DFT results

α-cristobalite SiO2(101) with 4.9 single silanols per nm², band of the bend of OH bonded to Si (mixed with the Si-O stretch of OH bonded to Si; motion of the slab's own bonds; the 3rd highest in wavenumber of 3 such; one mode per cell) at the reacting site before the step Mg-O-H* + HfCl4 → Mg-O-HfCl3* + HCl (earlier: MgCp2 binds at O-H and loses Cp as CpH, then H2O replaces the grafted group's Cp with OH, releasing CpH), 1.6 nm² cell by r²SCAN+rVV10 (remark: such values missed their lab check in r2SCAN+rVV10; other bonds also changed, which the equation doesn't show) => harmonic wavenumber 951 cm-1
hydroxylated (-111) face of monoclinic-phase HfO2 with singly coordinated OH at 2.3 nm⁻² and bridging OH at 2.3 nm⁻², band of the W-O stretch of O bonded to three Hf and W (mixed with the symmetric Hf-O stretch of O bonded to three Hf and W; one mode per cell) at the reacting site after the step O-H* + WF6 → O-WF5* + HF, 1.3 nm² cell by rev-vdW-DF2 (remark: such values missed their lab check in r2SCAN+rVV10; other bonds also changed, which the equation doesn't show; the product may have lower forms) => harmonic wavenumber 593 cm-1
β-Si3N4(0001) with NH2 and NH coverages of 6.0 and 6.0 nm⁻², band of the antisymmetric N-H stretch of weakly hydrogen-bonded NH2 bonded to Hf and Si (the higher in wavenumber of 2 such; one mode per cell) at the reacting site after the step N-H* + N-Hf(NH2)3* → (N)2Hf(NH2)2* + NH3 (earlier: HfCl4 binds at N-H and loses Cl as HCl, then NH3 replaces the grafted group's Cl with NH2, releasing HCl (three times)), 1.5 nm² cell by rev-vdW-DF2 (remark: such values missed their lab check in r2SCAN+rVV10; the product may have lower forms) => harmonic wavenumber 3441 cm-1
OH-terminated amorphous InGaZnO4 (6.9 OH nm⁻²), band of the symmetric C-H stretch of CH3 bonded to Sn (3 modes per cell) at the reacting site before the step O-SnMe3* + H2O → O-SnMe2(OH)* + CH4 (earlier: SnMe4 binds at O-H and loses Me as CH4), 1.2 nm² cell by PBEsol (remark: such values missed their lab check in r2SCAN+rVV10; one small patch, and a learned potential made the glass) => ω_harm (intensity-weighted mean) 2948 cm-1
bare ruthenium (0001) substrate, band of the antisymmetric deformation of CH3 bonded to In (4 modes per cell) at the reacting site after the step InMe3 → InMe2* + Me*, 1.0 nm² cell by rev-vdW-DF2 (remark: such values missed their lab check in r2SCAN+rVV10; the product may have lower forms) => ω_harm (intensity-weighted mean) 1387 cm-1
Si(001)-(2×1) slab with the remaining surface sites passivated by hydrogen, band of the Si-H stretch of SiH bonded to three Si (one mode per cell) beside the reacting site before the step H2O(g) → OH* + H* (at the two atoms of one dimer (bare Si and bare Ge)), 2.4 nm² cell by rev-vdW-DF2 => harmonic wavenumber 2081 cm-1
surface-hydroxylated α-Al2O3(0001) with bridge-bonded OH at an areal density of 15.3 nm⁻², band of the C-C stretch of CH2 bonded to C and Ru (mixed with the C-C stretch of CH3 bonded to C; the lower in wavenumber of 2 such; one mode per cell) at the reacting site after the step Ru(dmbd)(CO)3 → Ru(dmbd)(CO)2* + CO (dmbd = 2,3-dimethylbutadiene), 1.4 nm² cell by PBEsol (remark: such values missed their lab check in r2SCAN+rVV10; the product may have lower forms) => harmonic wavenumber 1264 cm-1